Computed values

nickelphosphide (trinickel phosphide), [001] axis strained uniaxially by -2.4% by MS2 => theoretical electronic band gap 0.00 eV [observed: unstrained Ni3P (I-4): band gap 0 eV (a metal, no gap)]
Ag3 As1 Se3 [R3c], +0.75% isotropic strain within the (0001) plane by DFT-r2SCAN => theoretical electronic band gap 1.04 eV
Ag8 Ga1 [I4/mmm] by DFT-r2SCAN => theoretical electronic band gap 0.00 eV
Co1 Ni2 Se4 [C2/m] by DFT-r2SCAN => theoretical electronic band gap 0.00 eV
C$_{34}$H$_{42}$N$_{6}$NiS$_{4}$ [P$\bar{1}$], at a pressure of 3 GPa by r2SCAN+D3(BJ) => theoretical electronic band gap 0.51 eV
lithium disulfide (LiS) [P6$_{3}$/mmc] by r2SCAN+D3(BJ) => theoretical electronic band gap 1.34 eV
PbMgS2 [P3m1] by GW (G₀W₀@PBEsol) => theoretical electronic band gap 1.88 eV
Os2 S1 Sb2 Te1 [P$\bar{1}$], under uniaxial strain of -3.6% in the [010] direction, other dimensions fixed by LAK => theoretical electronic band gap 0.93 eV